Task: estimate the HSE06 result for Bi1 Ca2 F1 (space group P2<sub>1</sub>/c).
Answer: E<sub>form</sub> -2.14 eV atom⁻¹

Task: estimate the r2SCAN result for RbZnSn3 (space group Cmcm).
Answer: 300 K resistivity of 8-nm-wide square nanowires calculated with the r²SCAN functional 20.8 μΩ-cm

Task: estimate the r2SCAN+rVV10 result for In1 Se2 (space group C2/m).
Answer: volume 26.1 Å3/atom

Task: estimate the r2SCAN-L result for Ag2CdSiSeS3 (space group Cm).
Answer: average ¹¹³Cd NMR shielding σ<sub>iso</sub> 3358 ppm and σ(¹¹³Cd) spread between sites 0 ppm

Task: estimate the PBEsol result for Ca2 Mg1 Pd2(0 1 1) surface (space group Immm).
Answer: γ<sub>surf</sub> 0.93 J/m²

Task: estimate the HSEsol result for Bi2Sn2Te5 (space group P-3m1).
Answer: theoretical minimum direct band gap 0.60 eV, crystallographic density D<sub>x</sub> 7.33 g/cm^3 and energy above the convex hull of competing phases 1 meV per atom

Q: What does r2SCAN give for Cu1 Mn1 Rb1 S2 (space group I-4m2)?
A: The shear modulus G is 22 GPa and the Young's modulus E is 56 GPa.

Task: estimate the r2SCAN result for Ge2 Mn1 Pd3(1 1 1) surface (space group Pnma).
Answer: γ<sub>surf</sub> 1.20 J/m²

Q: What does r2SCAN with independent particles and HSE06's gap, where absorption reaches 1 per μm give for Au2 Ba1 Ge1 Se4 (space group I222) (remark: 0.97 eV above the gap)?
A: The photon energy at α = 1 × 10⁴ cm⁻¹ is 2.45 eV.

Q: What does AMSET without the carriers' screening of phonons (r2SCAN's bands fitted to HSE06's, with spin-orbit coupling) give for Cu2Ga2Te3Se (space group C2)?
A: The Seebeck coefficient calculated with AMSET at 600 K and an electron concentration of 10¹⁹ cm⁻³ is -208 μV/K, the electron POP scattering rate at 600 K (undoped crystal) is 20.4 per ps, the fraction of electron scattering due to polar phonons in the pure crystal at 600 K is 86 % and the electron conductivity σ<sub>n</sub> at 600 K (10¹⁹ electrons/cm³, AMSET) is 358 S/cm.

Task: estimate the r2SCAN+rVV10 result for the (100) surface of ZnIn2Se4 (space group I-4).
Answer: γ<sub>surf</sub> 0.62 J/m²

Q: What does r2SCAN's bands fitted to HSE06's (with spin-orbit coupling) give for Cd2 Te3 Zn1 (space group Cc)?
A: The input bandgap (HSE06+SOC) is 1.47 eV.

Q: What does revTPSS give for ordered Hf<sub>0.25</sub>Zr<sub>0.75</sub>N (space group P-3m1)?
A: The magnetization M is 0.00 Bohr magnetons per atom.

Task: estimate the r2SCAN, with independent particles result for Ge1 Mn1 V6 (space group Pm-3).
Answer: k (film, λ = 248 nm) 3.03 and 248 nm refractive index (RI) of the film 1.77

Task: estimate the r2SCAN+rVV10 result for Sb1 Sc4 Te3 (space group P-3m1).
Answer: bulk modulus K 71 GPa

Q: What does PBEsol give for Ti1 V3 (space group Cmmm)?
A: The volume is 13.8 Å3/atom.